First-principles data

1. Si(001)-2×1 with adsorbed H on all spectator sites, band of the antisymmetric Ge-H stretch of GeH3 bonded to Si (mixed with the antisymmetric Ge-H stretch of GeH3 bonded to Ge; 2 modes per cell) at the reacting site after the step Ge2H6(g) → GeH3* + GeH3* (at neighbouring atoms of two dimers in one row (bare Si and bare Ge)), cell covering 2.4 square nanometres: rev-vdW-DF2 (remark: not checked against measurements; the product may have lower forms) I_IR per cell (E ⊥ surface) 0.2 km/mol
2. (101) surface of α-cristobalite SiO2 with 4.9 Q³ silanols/nm², band of the scissor of CH2 bonded to C and Si (one mode per cell) at the reacting site after the step O-H* + Si(nPr)Cl3 → O-Si(nPr)Cl2* + HCl, cell covering 1.6 square nanometres: r²SCAN+rVV10 (remark: not checked against measurements; the product may have lower forms) I_IR per cell (E ⊥ surface) 3.1 km/mol